adsorbed CH$_{2}$ on Co(0001)
functional: rev-vdW-DF2
shortest interfacial C–Co bond, adsorbate C to surface Co: 1.94 Å
shortest interfacial H–Co bond, adsorbate H to surface Co: 1.74 Å
maximum C-H bond length within the adsorbate: 1.17 Å

CCNC on Al/Co-terminated CoAl(110)
functional: rev-vdW-DF2
shortest interfacial C–Co bond, adsorbate C to surface Co: 1.77 Å
shortest interfacial C–Al bond, adsorbate C to surface Al: 2.24 Å
C–C bond length in the adsorbate: 1.29 Å
maximum C-N bond length within the adsorbate: 1.34 Å